ordered GeSe0.25S0.75 in #2, B at the S position, ordered alloy, 2i site, 3 Ge neighbors at 2.43 Å on average, most favorable growth conditions for the defect, Δμ_B = -0.38 eV, Δμ_S = -0.6 eV relative to the elements
functional: r2SCAN+rVV10 with HSE06 band edges
remark: a lower state may be missing; not checked against measurements
formation energy with Fermi level at valence band top (charge -3): 5.78 eV

alpha-quartz SiO2 in P3221, Hf on Si's site next to interstitial Li, charge 0, spin 1/2, about C2 symmetry, nucleus: O with 2 Si at 1.61 Å, 3.43 Å from the atom with the most spin, mean of 2 alike
functional: HSE06
remark: this charge is never the stable one
isotropic ¹⁷O hyperfine coupling a: -22.8 MHz
axial ¹⁷O hyperfine coupling b (A∥ = a + 2b): -1.14 MHz
quadrupole coupling eQVzz/h of ¹⁷O: -5.56 MHz
field-gradient asymmetry η: 0.19
net spin on the atom (in its Voronoi cell): 0.033 electrons
net s spin on the atom (in its PAW sphere): 0.002 electrons

the gas-phase ligand exchange PtHCl(CO)2 + BH3 → PtH2(CO)2 + BH2Cl
functional: CCSD(T)//ωB97X-D3(BJ)
remark: not checked against measurements
reaction enthalpy at 298 K: -52.7 kJ/mol

am-In2O3, O atom (bonded to 3 In; 3.22 Å from the defect) at interstitial H (charge -1; as a hydroxyl; nearest metals In at 2.6 Å, In at 2.7 Å, In at 2.7 Å, In at 2.8 Å and In at 2.9 Å)
functional: HSE06 on r2SCAN geometries
remark: such values missed their lab check; a learned potential made the glass; it may ionize in a larger cell; metals trap two of the electrons, and in HSE06 such forms are almost never as stable as charge +1; includes a lasting rearrangement of the glass
quadrupole coupling C_Q of ¹⁷O: 3.61 MHz

the aqueous cleavage of the Ti-O bond of Ti(OH)3-OTi(OH)3 (a cluster model of TiO2) by acid hydrolysis with H3O⁺, no further explicit waters, etchant at 1 mol/L, hydrolysis
functional: r2SCAN-D4/SMD//B3LYP-D4
remark: this method missed its lab check; the change with temperature is unreliable; the metal has fewer neighbors than in many solids, so may react far more easily than its film; the metal may hold too few waters; with so few waters the barrier may be far off; ωB97M-V's barriers on metals are below measured ones; forms with a further bridge, which can be much lower, were left out
log10 of the Eyring rate per bond in s⁻¹ (80 °C, 1 mol/L of etchant): 5.1
log10 of the Eyring rate per bond in s⁻¹ (160 °C, 1 mol/L of etchant): 6.6

4-cation-layer free-standing (110) slab of α-PbO2-structured GeO2 (Pbcn), hkl in the 4.3 × 5.3 × 4.8 Å cell setting, 2 H2O/33 Å² adsorbed on each face
functional: r2SCAN+rVV10
remark: not checked against measurements
mean bond length in cation layer 1 (counted from the surface, mean of both faces): 1.889 Å
mean bond length in cation layer 2 (counted from the surface, mean of both faces): 1.890 Å

monoclinic HfO2 in P21/c, Nb on Hf's site next to Sr on Hf's site, charge -2, spin 1/2, about C1 symmetry, nucleus: Hf with 7 O at 2.04 to 2.25 Å, 3.55 Å from the atom with the most spin
functional: PBEsol on HSE06 geometries
remark: hardly checked against measurements for such a metal; the isotropic part lacks core polarization
isotropic ¹⁷⁷Hf hyperfine coupling a: 6.24 MHz
axial ¹⁷⁷Hf hyperfine coupling b (A∥ = a + 2b): 0.26 MHz

cubic boron monoarsenide, migration of the Ge(B)–V(B) pair, path: the lowest for long-range travel, charge -2
functional: r2SCAN
remark: not checked against measurements
migration barrier: 3.82 eV
migration volume (positive if pressure raises the barrier): 3.0 Å³
slope of the migration barrier with tensile biaxial strain in the (001) plane (minimum over orientations): -114 meV/%
slope of the migration barrier with tensile biaxial strain in the (001) plane (maximum over orientations): 62 meV/%
slope of the migration barrier with tensile strain under uniaxial stress along [110] (minimum over orientations): -65 meV/%
slope of the migration barrier with tensile strain under uniaxial stress along [110] (maximum over orientations): 53 meV/%

Pr-substituted m-phase ZrO2 (P21/c) with a Pr cation fraction of 12.5% and a compensating O-vacancy fraction of 3.12%, no applied stress, one SQS realization with cell contents Zr28Pr4O62
functional: HSE06
remark: not checked against measurements
mean optical permittivity: 4.41

Ga7AlAs8 in F-43m, Rh on Al's site, an ordered alloy
functional: DD-RSH-CAM
distance from the Rh atom to its nearest neighbour, As (charge -2): 2.41 Å
displacement of the Rh atom from the lattice site (charge -2): 0.15 Å

bare Mo(110) surface, Al atom (in C2H6Al; bonded to 2 C, and to 3 Mo of the surface) of the adsorbed product of the step AlHMe2 → AlMe2* + H*, adsorption density 0.89 nm⁻²
functional: r2SCAN ΔSCF on r2SCAN+rVV10 geometries
remark: its lab check passed, but had no case like this; its calibration, in a metal, may not carry over; the product may have lower forms
core-level Al 2p3/2 binding energy (from the Fermi level, calibrated to one measured line): 72.24 eV

an O vacancy near the interface of HfO2 on GaN(0001), 0.8 Å into the amorphous HfO2 from interface 1, the Ga face, (0001), of GaN against HfO2
functional: r2SCAN
remark: one site in one model; one charge is only metastable; includes a wider rearrangement of the stack; the same calculation in HSE06 missed its lab check
transition level above valence band of GaN (0/-1): 3.64 eV

oxygen vacancy near the interface between nitrided SiO2 and the polar faces of 4H-SiC, 5.6 Å into the amorphous SiO2 from interface 1, the Si face, (0001), of 4H-SiC against nitrided SiO2, total charge 0, reaction: Si-Si + H2O → Si-OH + H-Si
functional: r2SCAN
remark: one path at one site in one model; may include a change elsewhere in the stack; not checked against measurements
energy of the initial state relative to the neutral site alone and H2O in the gas: -0.28 eV
energy of the transition state relative to the neutral site alone and H2O in the gas: 0.82 eV
energy of the final state relative to the neutral site alone and H2O in the gas: -2.62 eV

reaction IrO(MeCp)* → Ir(MeCp)* + O* on Ir(211)
functional: harmonic transition-state theory on RPBE//rev-vdW-DF2
remark: an adsorbate's ring lies on the surface, and has nearly left its metal
log10 of the forward rate constant in s⁻¹ (200 °C): 8.5
log10 of the forward rate constant in s⁻¹ (300 °C): 9.3
log10 of the forward rate constant in s⁻¹ (400 °C): 9.8

Ge(100)-(2×1):H with one H bonded to each Ge of every dimer, band of the N-C stretch of CH2 bonded to C and N (mixed with the N-C stretch of CH3 bonded to N; the higher in wavenumber of 2 such; one mode per cell) at the reacting site after the step Ge-H* + Hf(NEtMe)4 → Ge-NEtMe* + HfH(NEtMe)3, cell area 1.3 nm²
functional: PBEsol
remark: the product may have lower forms
mean length of the stretching bonds: 1.455 Å

am-InGaZnO4, O atom (neighbours Ga at 1.81 Å (which has 3 O), Zn at 1.95 Å (4 O), In at 2.08 Å (6 O); 3.07 Å from the defect) at an O vacancy holding one H (charge 0; as H on metal; the missing O was bonded to 2 Ga and 1 Zn; nearest metals Ga at 1.7 Å, Ga at 1.8 Å, Zn at 2.0 Å, Zn at 3.8 Å and In at 3.8 Å)
functional: r2SCAN
remark: a learned potential made the glass; it may ionize in a larger cell; this form is never the stable one in HSE06
net s spin on the atom (in its PAW sphere): 0.003 electrons
net p spin on the atom (in its PAW sphere): 0.038 electrons

gaseous Fe(NO)2, name: dinitrosyliron
functional: binary-encounter-Bethe (BEB) theory on Hartree-Fock orbitals with an ωB97M-V threshold
remark: not checked against measurements; its ionization threshold is unsure; spin-contaminated
peak total electron-impact ionization cross section: 8.59 Å²
electron energy at the peak of the ionization cross section: 99 eV

monoclinic ZrO2(010) sandwiched between TiN(001) electrodes with an excess of 5.5 O atoms/nm², Ti atom (bonded to 5 N at 1.98 to 2.47 Å, 1 O at 2.02 Å and 1 F at 2.05 Å; bonded to the added F; 0.3 Å outside the electrode's outer plane) at interstitial F (2.1 Å into the monoclinic ZrO2(010) from the electrode's outer plane) in a stack
functional: PBEsol ΔSCF on r2SCAN geometries
remark: atoms' shifts narrowly missed their lab check; one small model of the interface; includes a wider rearrangement of the stack
core-level Ti 2p binding-energy shift (relative to the same atom without the defect): 0.28 eV
initial-state part of the Ti 2p shift (relative to the same atom without the defect): 0.31 eV
final-state (screening) part of the Ti 2p shift (relative to the same atom without the defect): -0.03 eV

amorphous Si40O70 cell representing SiOₓ at x = 1.75, reaction Si-Si + H2 → Si-H + H-Si of one molecule with one Si-Si bond, at one 2.37 Å Si–Si bond chosen for both a low-energy transition state and a low-energy product, with the attacked Si bonded to 3 O and 1 Si and the leaving Si bonded to 3 O and 1 Si at 107°, 110° and 112° to the bond
functional: PBE0-D3(BJ) on r2SCAN+rVV10 geometries
remark: barely checked against measurements; the glass is a bond-switching model; other bonds change too; probably about 0.2 eV too low, to judge by coupled cluster on molecules
transition-state energy (relative to the free gas and the empty glass): 2.38 eV
activation barrier (from the molecule's lowest state beside the bond): 2.51 eV

reactant complex of the gas-phase protolysis Cu(P(CH3)3)(acac) + HCl → Cu(P(CH3)3)Cl + Hacac, singlet; Hacac: acetylacetone (enol), acac: acetylacetonate
functional: ωB97X-D3(BJ)
Cu-O distance (bond that the reaction breaks): 1.96 Å
Cu-O Mayer bond order (bond that the reaction breaks): 0.65
H-Cl distance (bond that the reaction breaks): 1.55 Å
H-Cl Mayer bond order (bond that the reaction breaks): 0.60
Cu-Cl distance (bond that the reaction forms): 3.96 Å
Cu-Cl Mayer bond order (bond that the reaction forms): 0.00

β-Si3N4(0001) with 6.0 NH2 and 6.0 NH per nm², band of the antisymmetric N-H stretch of weakly hydrogen-bonded NH2 bonded to Si (3 modes per cell) at the reacting site before the step N-H* + Mo(NtBu)2(NMe2)2 → N-Mo(NtBu)2(NMe2)* + HNMe2, 1.5 nm² cell
functional: rev-vdW-DF2
mean length of the stretching bonds: 1.021 Å

magnesium monoxide (MgO) in #225, Ti–H complex (Ti(Mg)–H(i)), charge -1, C3v symmetry, local vibrational mode: the highest of 2
functional: HSE06 at r2SCAN's lattice
harmonic wavenumber: 1959 cm-1

protolysis MoO2Cl2 + CH3C(O)OH → MoO2(CH3C(O)O)Cl + HCl (gas phase)
functional: ωB97X-D3(BJ)
Mo-Cl distance (reacting bond in the first reactant): 2.24 Å
Mo-Cl Mayer bond order (reacting bond in the first reactant): 1.00
Hirshfeld charge on the Mo in the first reactant: 0.89 e
H-O distance (reacting bond in the second reactant): 0.97 Å
H-O Mayer bond order (reacting bond in the second reactant): 0.95

single Bi adatom on 1L-WS2, prior to any reaction with the substrate
functional: PBEsol
remark: the same calculation in r2SCAN+rVV10 missed its lab check
binding energy against the free atom (positive if bound): 0.23 eV

SiO2 on (1-100) GaN, Ga atom (bonded to 3 N at 1.91 to 1.95 Å; 1.9 Å from the defect's centre; 3.5 Å into the GaN from the interface) at an N vacancy (charge +1; 4.4 Å into the GaN from the interface) in a stack
functional: PBEsol ΔSCF on HSE06 geometries
remark: atoms' shifts narrowly missed their lab check; one small model of the interface
core-level Ga 2p binding-energy shift (relative to the same atom without the defect): 0.56 eV
initial-state part of the Ga 2p shift (relative to the same atom without the defect): 0.97 eV
final-state (screening) part of the Ga 2p shift (relative to the same atom without the defect): -0.41 eV

bare tetragonal SrTiO3(001), TiO2-ended, ordered monolayer of the amine C10H6F17N (R-NH2 → RNH2*, R = 1H,1H,2H,2H-perfluorodecyl), 3.3 molecules per nm², 1 per cell
functional: optB88-vdW on rev-vdW-DF2 geometries
remark: this kind of calculation missed its lab check; such changes were mostly too negative
change in work function on coating (the step in the vacuum level, with no band bending): -0.47 eV

a-InZnO (In:Zn = 2:1), O atom (bonded to 3 In and 1 Zn at 2.05 to 2.57 Å), quenched sample no. 4, free of defects
functional: r2SCAN
remark: such values missed their lab check; a learned potential made the glass
quadrupole coupling C_Q of ¹⁷O: -3.30 MHz
field-gradient asymmetry η: 0.44

wet-etch step in which HF in water breaks the Si–Si bond of the Si(OH)3-Si(OH)3 model of silicon, extra explicit waters: 3, etchant: 1 M, mechanism: associative
functional: PBE0-D3(BJ)/SMD//B3LYP-D4
remark: this method missed its lab check
Gibbs energy barrier at 25 °C (largest rise from the reactants or any minimum reached first): 83.3 kJ/mol
log10 of the Eyring rate per bond in s⁻¹ (25 °C, 1 mol/L of etchant): -1.8

Si-site Sb at the commensurate MoSi2(110)/TaN(0001) heterointerface, with tetragonal MoSi2 and N-terminated TaN of WC type, solute at the most compressed of the Si sites, 0.71 nm² of interface per solute, matching 4:9 surface unit cells, rotated 0.1°, TaN at 2.8% and 2.5% strain
functional: r2SCAN
remark: not checked against measurements; an idealized interface, with no sites tried inside the TaN
segregation energy from a substitutional site in bulk MoSi2 (negative if bound): 0.22 eV

H_i in a-In-Sb-O (In:Sb = 5:1), q = -1, d(H–In) = 1.85 Å, 1.88 Å, d_min(H···O) = 2.29 Å
functional: r2SCAN
remark: a learned potential made the glass; this method's wavenumbers just missed their lab check
highest harmonic wavenumber of H: 1528 cm-1
Bader charge of H: -0.43 e

a-InZnO (In:Zn = 1:2), O atom (bonded to 1 In and 3 Zn; 2.53 Å from the defect) at interstitial H (charge -1; as H on metal; nearest metals Zn at 1.8 Å, In at 2.0 Å, In at 2.1 Å, Zn at 2.9 Å and Zn at 2.9 Å)
functional: LAK on r2SCAN geometries
remark: such values missed their lab check; a learned potential made the glass; usually not the lowest form at this charge; includes a lasting rearrangement of the glass
quadrupole coupling C_Q of ¹⁷O: -2.86 MHz

surface reaction SiCl4_ad → SiCl3_ad + Cl_ad on Si-terminated WSi2(112) (tetragonal phase) in the presence of 6.4 coadsorbed Br per nm², surface cell area 1.24 nm²
functional: r2SCAN+rVV10//rev-vdW-DF2
remark: the same calculation in rev-vdW-DF2 missed its lab check on clean surfaces' barriers; the layer has a lower arrangement that the search missed; the surface itself rearranges; counts from the reactant's rearranged layer; the top may be too high, as its layer is in a higher form than the reactant's
energy of the transition state relative to the gas-phase reactant: 1.63 eV